DFT results

1. beta-silicon nitride in P6₃/m, As_N defect, nitrogen site having 3 silicon neighbours, mean distance 1.73 Å, excess of spin-up over spin-down worth 1 μB at charge +1 and 0 μB at charge 0, charge 0 relaxed to a metastable form: HSE06 + one-dimensional multiphonon theory (remark: one charge is never the lowest (negative U); other routes probably dominate; such values missed their lab check badly, and real capture can be far faster) hole-capture cross section of the 0 charge state at 300 K, direct multiphonon process 3.2e-20 cm², hole-capture cross section of the 0 charge state at 150 K, direct multiphonon process 2.8e-20 cm², hole-capture cross section of the 0 charge state at 450 K, direct multiphonon process 6.1e-20 cm², Cp (300 K, direct multiphonon capture, defect charge q = 0 before capture) 3.7e-13 cm³/s, apparent activation energy Eσ for hole capture at charge 0, from the cross-section near 300 K 0.02 eV
2. anatase (titania), (Mg_Ti–N_O) defect complex, ground-state configuration in each charge state: r²SCAN (remark: not checked against measurements) relaxation volume ΔV_rel of the 0 charge state 11.9 Å3